Calculated properties

r²SCAN+rVV10 predicts that a (001)-oriented C6H6CuN8O4 surface (P2_1/c, monoclinic) (terminated by N (out of ON2) over N, CH, ON (out of ON2) and N) has a lowest empty surface level below the bottom of the conduction band of 1.23 eV and a mean in-plane tensile surface stress of 0.0 N/m.

r2SCAN gives a (110)-oriented BaSn2O3 surface (C2/c, monoclinic) (terminated by O over 2 Sn, O and Ba2O2) a lowest empty surface level below the bottom of the conduction band of 0.16 eV and a mean in-plane tensile surface stress of -0.2 N/m.

r²SCAN+rVV10 predicts that a (110)-oriented BeSnSb2 surface (I-42d, tetragonal) (terminated by Sb over BeSn) has a lowest empty surface level below the bottom of the conduction band of 0.14 eV and a mean in-plane tensile surface stress of 0.4 N/m.

r2SCAN gives a (001)-oriented CaP7 surface (P2_1/c, monoclinic) (terminated by CaP over 2 P) a lowest empty surface level below the bottom of the conduction band of 0.47 eV and a mean in-plane tensile surface stress of 0.3 N/m.

r²SCAN+U gives a (001)-oriented monoclinic double perovskite Sr2CoWO6 surface (terminated by a half layer of Sr over O) a lowest empty surface level below the bottom of the conduction band of 0.15 eV and a mean in-plane tensile surface stress of 1.2 N/m.

r²SCAN+U predicts that a (110)-oriented Ti2TaO6 surface (P4_2nm, tetragonal) (terminated by 3 O over Ti4Ta2O6) has a lowest empty surface level below the bottom of the conduction band of 0.12 eV and a mean in-plane tensile surface stress of 1.4 N/m.

r²SCAN+rVV10 gives a (100)-oriented Sr3BiN surface (Pm-3m, cubic) (terminated by a half layer of Sr2N over SrBi) a lowest empty surface level below the bottom of the conduction band of 0.26 eV and a mean in-plane tensile surface stress of 0.8 N/m.

r2SCAN predicts that a (010)-oriented alpha-Ca3Al2N4 surface (terminated by N over CaAl) has a lowest empty surface level below the bottom of the conduction band of 1.23 eV and a mean in-plane tensile surface stress of 0.0 N/m.

r2SCAN gives the (11-20) surface of Y6WO12 (R-3) (ending in Y over O) a lowest empty surface level below the bottom of the conduction band of 0.33 eV and a mean in-plane tensile surface stress of 0.8 N/m.

r²SCAN+U gives a (001)-oriented double perovskite Ca2CoTeO6 surface (terminated by a half layer of Ca2O2 over 2 O) a lowest empty surface level below the bottom of the conduction band of 0.30 eV and a mean in-plane tensile surface stress of 1.7 N/m.

r2SCAN gives a (201)-oriented YAlGeO5 surface (Pbam, orthorhombic) (terminated by O over O) a lowest empty surface level below the bottom of the conduction band of 0.19 eV and a mean in-plane tensile surface stress of 1.4 N/m.

r²SCAN+rVV10 gives a (001)-oriented C9H4FeN2O4 surface (P2_1/c, monoclinic) (terminated by H (out of CH2) over N (out of CN), C (out of CH), H (out of CH), C (out of CN), N, CH (out of CH2) and C) a lowest empty surface level below the bottom of the conduction band of 0.29 eV and a mean in-plane tensile surface stress of -0.1 N/m.